{"compound": "wurtzite AlN", "space_group": "P63mc", "system": "Sc on Al's site next to a vacancy of Al, charge 0, spin 3/2, about Cs symmetry, nucleus: Al with 4 N at 1.87 to 1.89 Å, 1.87 Å from the atom with the most spin, mean of 2 alike, the lower in isotropic coupling's size of 2 such", "method": "DD-PBE0 on HSE06 geometries", "remark": "the isotropic part lacks core polarization", "²⁷Al isotropic hyperfine coupling constant [MHz]": -8.71, "²⁷Al anisotropic hyperfine constant b (A∥ = a + 2b) [MHz]": 0.38}
{"compound": "the reaction Si2H6* → 2 SiH3* on Rh(211) precovered with 5.6 Cl per nm²", "system": "1.07 nm² cell", "method": "rev-vdW-DF2", "remark": "this method missed its lab check on clean surfaces' barriers; an adsorbed state may be short-lived; the path may rise further; only an estimate, as no saddle converged; the top lies below the separated reactants or products", "activation energy of the reverse reaction from the separately adsorbed products [eV]": 3.94}
{"compound": "Lu-substituted polar orthorhombic HfO2 with Lu on 6.25% of cation sites and 1.56% of the O sites vacant to compensate it", "system": "Hf30Lu2O63 SQS (one configuration), (111) film strained biaxially by -2%, collective polarization reversal, anions crossing the cation planes, Pbcm-mediated", "method": "HSE06 on r2SCAN+rVV10 geometries", "remark": "not checked against measurements", "switching barrier Eb [meV per formula unit]": 176.3}
{"compound": "bare Ru(0001)", "system": "one impact of a neutral 75 eV Ar atom, incident along the normal, on a line that passes 0.77 Å from Ru at the top and 1.30 Å from Ru 2.0 Å below the top, slab at 0 K", "method": "r2SCAN+rVV10 on r2SCAN geometries", "remark": "not checked against measurements; not converged with the k-mesh; one trajectory, not a mean", "net impact-induced energy change after slab relaxation, counting departed species at rest and taking the unimpacted slab plus free projectile as zero [eV]": 7.26}
{"compound": "an O vacancy in amorphous In-Ga oxide (In:Ga = 3:1)", "system": "mean over 5 sites with 2 In + 1 Ga around the O site, Fermi level at the conduction band minimum, against ½O2", "method": "HSE06", "remark": "a learned potential made the glass; not checked against measurements", "defect formation energy E^f[X^q] for q = +2 [eV]": 2.36}
{"compound": "reaction Si3H8* → SiH3SiH2* + SiH3* on Si-terminated IrSi(011) (axes b < a < c) precovered with 5.1 F per nm²", "system": "slab area 1.57 × 10⁻¹⁴ cm² per cell", "method": "r2SCAN+rVV10//rev-vdW-DF2", "remark": "not checked against measurements; an adsorbed state may be short-lived; it may split as it lands; a bond is so stretched that an adsorbate may be little more than its pieces", "reaction energy relative to isolated adsorbed species, without coadsorbate interactions [eV]": -3.33}
{"compound": "SiO2 on the (0001) and (000-1) surfaces of 4H-SiC", "system": "O atom (bonded to 2 Si at 1.63 to 1.66 Å with an angle of 164°; 3.5 Å from the defect's centre; 1.0 Å into the amorphous SiO2 from the interface at the Si face (0001) of 4H-SiC) at an O vacancy with added F (charge 0; spin moment 1 μB; 1.0 Å into the amorphous SiO2 from the interface at the Si face (0001) of 4H-SiC) in a stack", "method": "HSE06 ΔSCF", "remark": "atoms' shifts narrowly missed their lab check; one small model of the interface; the mean of any spin-split line", "O 1s core-level shift (CLS) referenced to the same atom in the defect-free cell [eV]": 0.05}
{"compound": "N diffusion along the Σ7 (321)[-111] symmetric tilt grain boundary in fcc Ir", "method": "RPBE", "remark": "the same calculation in r2SCAN missed its lab check", "E_seg relative to the most stable bulk Ir site (negative = bound) [eV]": -1.00}
{"compound": "Pca2_1 HfO2 (011) slab in vacuum (8 cation layers)", "system": "bulk P ∥ c, 1×2 cell, 3 × [OH⁻(ads) on the +P face, H⁺(ads) on the −P face] per 74 Å² cell", "method": "r2SCAN+rVV10", "remark": "not checked against measurements; it may have no barrier to the lower form; sensitive to the arrangement of H; only metastable; the k-mesh can miss a band edge", "electron affinity χ of the positively poled surface, referenced to the bulk conduction band minimum [eV]": 1.89, "electron affinity from the bulk CBM at the negative polar surface [eV]": 1.73}
{"compound": "first transition state in the aqueous oxidation of the Si-C bond of Si(OH)2F-CH2SiH3 (a cluster model of SiC or SiCO) by H2O2 with F⁻", "system": "3 further explicit waters, etchant at 1 mol/L, its parts already together, multistep oxidation; at this point: Si-O forms and H transfer", "method": "B3LYP-D4/C-PCM", "distance between the central Si and the leaving C [Å]": 1.852, "imaginary frequency (absolute value) [1/cm]": 93, "length of the forming Si–O bond [Å]": 2.239, "bond angle between the attacking and departing groups [deg]": 82}
{"compound": "amorphous In3GaZn2O8 capped with amorphous Al2O3", "system": "O atom (bonded to 1 H at 0.99 Å, 1 Al at 1.75 Å and 1 In at 2.17 Å; bonded to the added H; 0.7 Å into the amorphous In3GaZn2O8 from the interface) at an O vacancy with added H (charge +3; 1.2 Å into the amorphous In3GaZn2O8 from the interface) in a stack", "method": "PBEsol ΔSCF on HSE06 geometries", "remark": "atoms' shifts narrowly missed their lab check; one small model of the interface; includes a wider rearrangement of the stack; atoms move off their sites; the passivant doesn't stay bonded at the defect", "O 1s core-level shift with respect to the mean binding energy in the interior of a-In3GaZn2O8 without the defect [eV]": 3.13, "initial-state component of the O 1s binding-energy shift, referenced to the average peak position inside the pristine a-In3GaZn2O8 [eV]": 1.83, "final-state term in ΔEB(O 1s), taking the interior mean of the defect-free amorphous In3GaZn2O8 as zero [eV]": 1.30}
{"compound": "CuCl(110)", "system": "reaction Cu* + Cl* + Hhfac(g) → Cu(hfac)* + HCl(g) at a top Cu atom (originally bonded to 3 Cl), 1.60 nm² cell", "method": "RPBE//r2SCAN+rVV10", "remark": "not checked against measurements; the whole slab distorted, so it may not be the real surface", "energy of reaction for ligand uptake [eV]": 1.44}